Simulation summary

Task: estimate the hybrid DFT (HSE06) result for Al4V2O9 (P-3c1, No. 165).
Answer: calculated least direct gap 2.62 eV, density 4.34 g/cm³ and energy above competing phases 32 meV/atom

Q: What does spin-polarised G0W0@HSE06 (with PBEsol+U's spin-orbit coupling added) give for MgFe2O3 (C2/c, No. 15) (start: HSE06)?
A: The band gap by G0W0 from HSE06 with spin-orbit coupling is 2.94 eV, the splitting of the conduction edge between the spins by G0W0 from HSE06 with spin-orbit coupling is 0.00 eV and the margin from the conduction edge up to the lowest empty d level by G0W0 from HSE06 with spin-orbit coupling is 0.75 eV.

Q: What does DFT (r2SCAN) give for Ni2ZnGe (Fm-3m, No. 225)?
A: The shear modulus is 42.4 GPa and the Young's modulus is 118 GPa.

Task: estimate the r2SCAN+rVV10 result for ZrTiIn2Si3Te (Cmcm, No. 63).
Answer: shear modulus 43 GPa and Young's modulus 105 GPa

Task: estimate the DFT (r2SCAN) result for the (001) surface plane of CdPd7BrF15 (P1, No. 1).
Answer: surface energy 0.58 J/m²

Q: What does HSE06+D3 give for LiHgCdInS4 (P2/m)?
A: The volume is 22.6 Å³ per atom.

Q: What does DFT (r2SCAN) give for YFe3Si2 (P6/mmm, No. 191)?
A: The bulk modulus is 138 GPa.

Task: estimate the DFT (r2SCAN) result for Sc3Ni2Zn (Fd-3m, No. 227).
Answer: energy of formation -0.39 eV per atom

Task: estimate the DFT (r2SCAN) result for Ru2AlSi2 (P4/mmm, No. 123).
Answer: shear modulus 118 GPa and Young's modulus 297 GPa

Task: estimate the DFT (r2SCAN) result for Ba2LuGaSe5 (Cmc21, No. 36).
Answer: shear modulus 21 GPa and Young's modulus 52 GPa

Q: What does DFT (r2SCAN) give for the (001) surface plane of Rb13K4CuC18O18N18 (C2, No. 5)?
A: The surface energy is 0.27 J/m².

Q: What does DFT (r2SCAN) give for Cu11Hg6ZnSn5BTe24 (P1, No. 1)?
A: The volume is 29.6 Å³ per atom.

Q: What does DFT (r2SCAN) give for LuHf2ZrN5 (Cmcm, No. 63)?
A: The volume is 12.4 Å³ per atom.

Task: estimate the DFT (r2SCAN) result for Mg3SeS2 (Immm).
Answer: electronic permittivity by r2SCAN 5.18

Q: What does r2SCAN+rVV10 give for the (211) surface plane of In8As7NS32 (P-4, No. 81) (remark: perhaps lowered by a distortion)?
A: The surface energy is 0.43 J/m².

Task: estimate the DFT (r2SCAN) result for Y2Co2NiSi (Cmcm).
Answer: volume 15.6 Å³ per atom

Q: What does r2SCAN+D4 give for BiSbSe3 (P21/c)?
A: The volume is 28.7 Å³ per atom.

Task: estimate the RPBE result for Y3SiTe2 (C2/m, No. 12).
Answer: adsorption energy of N by RPBE -0.70 eV

Task: estimate the r2SCAN+rVV10 result for Sr6Bi2Te3 (C2/m, No. 12).
Answer: density 4.75 g/cm³, energy above competing phases 130 meV/atom and cohesive energy 3.71 eV/atom

Task: estimate the DFT (r2SCAN) result for the (110) surface plane of diopside (CaMgSi2O6) (C2/c, No. 15).
Answer: ionization potential 7.34 eV

Task: estimate the DFT (r2SCAN) result for MgGaAlON2 (Cmc21, No. 36).
Answer: shear modulus 86 GPa and Young's modulus 218 GPa

Q: What does DFT (r2SCAN) give for YCoC (P42/mmc)?
A: The largest atomic moment is 1.34 μB, the magnetisation is 0.00 T, the size of the spin polarisation at Fermi level is 0.00 % and the lead of parallel spins over the best other order is -70 meV per magnetic atom.

Q: What does r2SCAN+U give for FeTi4Sn3O16 (Cmmm)?
A: The largest atomic moment is 3.40 μB, the magnetisation is 0.00 T and the lead of parallel spins over the best other order is -19 meV per magnetic atom.

Task: estimate the DFT (r2SCAN) result for LaNi9Ge4 (I4/mcm, No. 140).
Answer: shear modulus 52 GPa and Young's modulus 141 GPa

Task: estimate the hybrid DFT (HSE06) result for monazite-type LaAsO4 (P21/c, No. 14).
Answer: energy of formation -2.49 eV per atom
As measured, LaAsO4 (P21/c) has a formation enthalpy of -1556.9 kJ/mol (298 K).

Q: What does DFT (r2SCAN) give for LiCu2O4 (Fd-3m, No. 227)?
A: The energy of formation is -0.86 eV per atom.

Task: estimate the DFT (r2SCAN) result for Pt5Ga2Si8 (I4/m, No. 87).
Answer: net moment 0.00 μB per atom

Task: estimate the r2SCAN+rVV10 result for norbergite-type Al3BO6.
Answer: density 3.79 g/cm³, energy above competing phases 5 meV/atom and cohesive energy 6.65 eV/atom

Q: What does hybrid DFT (HSE06) give for La2Ti3O7Se2 (Cmc21, No. 36)?
A: The calculated band gap is 1.92 eV.

Q: What does DFT (PBEsol) give for a neutral indium-site vacancy in Zr7RhInSn (P4/mmm, No. 123)?
A: The change of the net moment by a vacancy is 0.00 μB.

Task: estimate the DFT (r2SCAN) result for HfTaW2C4 (P-3m1, No. 164).
Answer: net moment 0.00 μB per atom

Task: estimate the DFT (r2SCAN) result for the (010) surface plane of AgCuSiSe3 (Cc, No. 9).
Answer: surface energy 0.34 J/m²